DFT results

DFT-PBEsol gives Ca1 Cl2 Cs2 I2 (space group I4/mmm) (remark: doubtful: the cell and its end members may not have kept one structure) an alloy formation enthalpy from the I4/mmm parent compounds Cs2CaI4 and Cs2CaCl4 of 66.18 meV/atom.